Calculated properties

Task: estimate the PBEsol+DMFT result for a (110)-oriented surface of Pt$_{2}$Ni$_{8}$Ga [No. 12] (3.5 Å thin film).
Answer: largest paramagnetic-state d-shell local moment at long times 0.673 μB, max. d-shell μ$_{inst}$ 1.043 μB and quasi-particle mass in units of the bare band mass 3.398

Task: estimate the DFT-HSE06 result for a neutral Ru-on-Nb antisite defect in YNb$_{2}$Ru$_{3}$ [No. 123] (24-atom supercell).
Answer: average DOS within approximately ±0.4 eV of the Fermi level 0.576 states/eV per atom

Q: What does MACE-MPA-0 (machine-learned potential) give for Ba$_{2}$SrReO$_{6}$ [No. 12] (remark: without LO-TO splitting)?
A: The ω$_{max}$(Γ) is 736 cm-1.

Q: What does DFT-r2SCAN give for TaNbPd6 [P-6m2]?
A: The K$_{0}$ is 220 GPa.

Q: What does DFT-HSE06 give for a substitutional Sn impurity at the Ge site (Sn_Ge) in Li2ZnGeS4 [Pc] (1-in-4 replacement)?
A: The computed maximum bandgap in the neighbourhood of the Fermi energy is 3.824 eV and the computed E$_{LUMO}$ − E$_{HOMO}$ is 3.824 eV.
When undoped Li2ZnGeS4 (β, monoclinic, Pc) is measured, the band gap is 3.49 eV.

Q: What does DFT-PBEsol give for CrCoPt$_{2}$ [No. 123] (remark: doubtful)?
A: The transverse wave speed c$_{T}$ in a polycrystalline solid is 3.030 km/s and the Debye temperature Θ$_{D}$ from the average sound velocity is 423.6 K.

Task: estimate the PBEsol+D3 result for a (100)-oriented surface of AuAg$_{2}$ [No. 71] (10.0 Å thin film).
Answer: computed E$_{g}$ 0.00 eV

Q: What does DFT-HSE06 give for W on the vanadium site in KVCl$_{6}$ [No. 216] (1/4 substitution)?
A: The cell spin magnetic moment is 1 μB and the largest local spin magnetic moment μ$_{spin}$ is 0.350 μB.

Task: estimate the PBEsol+DMFT result for K$_{4}$HfTi$_{3}$S$_{8}$ [No. 166].
Answer: largest paramagnetic-state d-shell local moment at long times 0.704 μB, max. d-shell μ$_{inst}$ 1.609 μB and quasi-particle mass in units of the bare band mass 1.756

Task: estimate the DFT (LDA) result for Pt6Pd5Ga [Immm].
Answer: average DOS within approximately ±0.4 eV of the Fermi level 1.229 states/eV per atom

Q: What does BLYP give for Y$_{3}$Ru$_{2}$Al$_{9}$ [No. 71]?
A: The average DOS within approximately ±0.4 eV of the Fermi level is 0.415 states/eV per atom.

Q: What does r2SCAN+rVV10 give for a (10$\bar{1}$0)-oriented surface of SrAu$_{6}$Si [No. 166] (9.7 Å thin film) (remark: doubtful: it includes the strain energy of another functional's geometry)?
A: The E$_{surf}$ is 0.83 J/m2.

Q: What does MACE-MPA-0 (machine-learned potential) give for Pd on the Rh site in Mg$_{3}$TiRh$_{4}$ [No. 123] (1/16 substitution)?
A: The substitution energy E$_{sub}$ is -0.18 eV.

Task: estimate the DFT-PBEsol result for WTi$_{3}$C$_{4}$ [No. 139].
Answer: ΔH$_{f}$ -0.78 eV per atom

Q: What does DFT-PBEsol give for Sn on the Si site in Sc$_{3}$CuZn$_{3}$Si$_{2}$ [No. 157] (1/6 substitution)?
A: The substitution energy E$_{sub}$ is 0.80 eV.

Q: What does DFT-r2SCAN give for a (010)-oriented surface of In$_{2}$MnNiO$_{6}$ [No. 14] (10.6 Å thin film)?
A: The E$_{surf}$ is 1.52 J/m2.

Q: What does WC give for CuAgMnSiS4 [I-4] (remark: doubtful: it includes the strain energy of another functional's geometry)?
A: The ΔH$_{f}$ is -0.43 eV per atom.

Q: What does DFT (LDA) give for Pb substituting for Ga in hexagonal YGaO3 [P63cm] (1 in 6) (remark: doubtful: the moment doesn't fit the electron count, so bands are partly filled on this k-mesh)?
A: The cell spin magnetic moment is 0.882 μB and the largest local spin magnetic moment μ$_{spin}$ is 0.318 μB.

Task: estimate the PBEsol+DMFT result for the (10-10) surface of Ca3RhIn3Ge2 [P-62m] (6.3 Å film).
Answer: largest paramagnetic-state d-shell local moment at long times 0.047 μB, max. d-shell μ$_{inst}$ 1.081 μB and quasi-particle mass in units of the bare band mass 1.017

Task: estimate the DFT-HSE06 result for Cd5HgS3Se3 [P3m1].
Answer: cell length a 4.262 Å and cell length c 20.82 Å

Q: What does DFT-PBEsol give for IrCoGe$_{2}$ [No. 123]?
A: The elastic modulus C$_{12}$ is 150.7 GPa, the elastic modulus C$_{13}$ is 181.8 GPa, the elastic modulus C$_{33}$ is 212.4 GPa, the elastic modulus C$_{44}$ is 49.95 GPa, the largest local spin magnetic moment μ$_{spin}$ is 0.460 μB and the Poisson's ratio (Voigt–Reuss–Hill average) is 0.402.

Q: What does HSE03 give for S substituting for N (site 1 of 2) in Ga5AlN2As4 [Cm] (1 in 6)?
A: The average DOS within approximately ±0.4 eV of the Fermi level is 0.101 states/eV per atom.

Task: estimate the DFT-PBEsol result for Sc$_{4}$FeBi [No. 15].
Answer: average DOS within approximately ±0.4 eV of the Fermi level 0.924 states/eV per atom

Q: What does DFT-HSE06 give for a (10$\bar{1}$0)-oriented surface of VIrGa [No. 189] (12.4 Å thin film) (remark: doubtful: it includes the strain energy of another functional's geometry)?
A: The E$_{surf}$ is 2.65 J/m2.

Q: What does r2SCAN+SOC give for the (110) surface of Zr4PtAg [P4/mmm] (9.4 Å film)?
A: The average DOS within approximately ±0.2 eV of the Fermi level is 1.010 states/eV per atom.

Task: estimate the DFT-r2SCAN result for a neutral Sr vacancy defect in Sr$_{2}$Pd$_{4}$GeBi$_{3}$ [No. 115] (30-atom supercell).
Answer: average DOS within approximately ±0.4 eV of the Fermi level 0.495 states/eV per atom

Q: What does HSEsol give for a sheet of Nb2Mo3Se10 [Cm] (1 layer)?
A: The computed E$_{g}$ is 0.53 eV.

Q: What does DFT-r2SCAN give for a (010)-oriented surface of BaPt$_{2}$AsSb [No. 11] (9.3 Å thin film) (remark: doubtful: the cells may differ in a second way, such as a distortion that only some of them made, so their differences needn't come from the stated change)?
A: The distance between the top and bottom atomic planes of the slab is 7.655 Å.

Q: What does DFT-r2SCAN give for Ti2TaMo2 [R-3m]?
A: The cell length a is 4.507 Å, the cell length c is 13.99 Å, the mass density is 9.481 g/cc, the mean distance to the closest neighbouring atom is 2.679 Å and the shortest interatomic distance is 2.606 Å.

Q: What does DFT-PBEsol give for a (101)-oriented surface of Ta$_{5}$Mn$_{4}$Rh [No. 123] (11.8 Å thin film)?
A: The spin polarization near the Fermi level is -9.77 %.

Q: What does DFT-r2SCAN give for a (10$\bar{1}$1)-oriented surface of SrMg$_{2}$H$_{6}$ [No. 162] (10.0 Å thin film)?
A: The E$_{surf}$ is 0.48 J/m2.

Q: What does DFT-PBEsol give for a neutral Co vacancy defect (site 3 of 3) in MoCo$_{5}$PtAl [No. 38] (32-atom supercell)?
A: The average DOS within approximately ±0.4 eV of the Fermi level is 1.203 states/eV per atom, the spin polarization near the Fermi level is -25.28 %, the cell spin magnetic moment is 12.81 μB and the largest local spin magnetic moment μ$_{spin}$ is 0.938 μB.